Simulation summary

We ran DFT (PBEsol) on niobium titanium oxide (NbTi3O8) (C222) and found that its length of lattice vector a is 5.426 Å, its b-axis length is 9.556 Å, its lattice parameter c is 5.428 Å, its D_calc is 4.301 g/cm3 and its average distance from each atom to its closest neighbor is 1.951 Å.

We ran DFT (PBEsol) on diopside (CaMgSi2O6) (C2/c) (+2% biaxial strain parallel to (001), zero out-of-plane strain) and found that its calculated minimum vertical band gap is 4.938 eV.

We ran PET-OMat-S (machine-learned potential) on Co2Ni3CuAl6 intermetallic (Cm) and found that its B_0 is 155 GPa.

When Cu4OS (P-43m) (uniaxial strain ∥ [111]: +2%) is calculated with DFT (PBE), the calculated VBM–CBM gap is 1.16 eV.

We ran PET-OMat-S (machine-learned potential) on Sn2SSe (R-3m) (-1% biaxial strain in the (11-20) plane) and found that its lowest Γ-point phonon frequency excluding acoustic modes (imaginary reported as negative) is -44.34 cm^-1.

We ran HSE03 on a sheet of HfSSe and found that its EA is 5.65 eV.

When HfV3O8 (Pm) is calculated with hybrid DFT (HSE06), the magnetic moment per atom is 0.25 Bohr magnetons per atom.

When yttrium aluminum oxide (Y3AlO6) (Cm) ((001) biaxial strain, ε = -2.4%) is calculated with HSE06@PBE, the calculated minimum vertical band gap is 5.758 eV.

When ordered CoGe0.625Si0.375 (R3) (under +2.25% shear between [0001] and [1-100]) is calculated with DFT (PBE), the average DOS within approximately ±0.4 eV of the Fermi level is 0.469 states/eV per atom, the E_strain is 1.589 meV per atom and the shearing stress is 1.895 GPa.

When Li2MnV3O10 (Pm) is calculated with PBE+U, the volume is 12.6 Å3/atom.

We ran revPBE on cobalt nickel silicide (CoNiSi4) (P4/mmm) ((001) biaxial strain, ε = -1.2%) and found that its volume is 13.1 Å3/atom.

We ran WC on lithium vanadium fluoride (LiVF3) (R-3) (+1% biaxial strain parallel to (0001), zero out-of-plane strain) (remark: doubtful) and found that its CBM effective mass is 4.81 m_e.

When KCNTe (Pbcm) is calculated with HSE06@PBE, the calculated minimum vertical band gap is 3.824 eV.

When barium titanium tin oxide (Ba2TiSnO6) (P4/mmm) is calculated with AM05, the volume is 13.5 Å3/atom.

We ran DFT (PBE) on Cs2Na2Sb2O5 (Cm) (+2% biaxial strain parallel to (010), zero out-of-plane strain) and found that its average distance from each atom to its closest neighbor is 2.203 Å, its minimum first-shell distance around O is 1.932 Å and its maximum distance from O to its first-shell neighbors is 2.112 Å.

We ran PET-OMat-S (machine-learned potential) on Hf2Si4CGe5 (P3m1) and found that its formation energy per atom is 0.31 eV per atom.

We ran DFT (PBEsol) on ordered Sn0.5Si0.5O2 (Cmmm) ((010) biaxial strain, ε = -1.5%) and found that its lowest Γ-point phonon frequency excluding acoustic modes (imaginary reported as negative) is 100.8 cm^-1 and its average high-frequency dielectric constant is 3.960.

When ordered Hf0.5Zr0.5O2 (P21/m) ((001) biaxial strain, ε = -1%) is calculated with HSE06@PBE, the calculated minimum vertical band gap is 6.327 eV.

When W2MoO9 (P-3m1) is calculated with SevenNet-l3i5 (machine-learned potential) (remark: without LO-TO splitting), the highest phonon wavenumber at q = 0 (without LO–TO splitting) is 994 cm^-1.

We ran DFT (PBEsol) on lithium scandium niobium nitride (Li4ScNbN4) (P2/m) and found that its volume is 9.4 Å3/atom.

When yttrium rhenium osmium silicide (YReOs2Si2) (Cmmm) is calculated with DFT (PBE), the formation energy per atom is -0.38 eV per atom.

When L12 Ni3Ge (Pm-3m) is calculated with DFT (PBEsol), the volume is 10.9 Å3/atom.

When NaTiNBr (R3m) ((0001) biaxial strain, ε = +3%) is calculated with DFT (PBEsol), the average Fermi velocity is 1.451 10⁵ m/s, the largest local spin magnetic moment μ_spin is 0.700 μ_B, the E_strain is 17.27 meV per atom and the ⟨σ_∥⟩ (tension positive) is 5.949 GPa.

When In2GaP2As (Imm2) is calculated with DFT (PBEsol), the calculated VBM–CBM gap is 0.49 eV.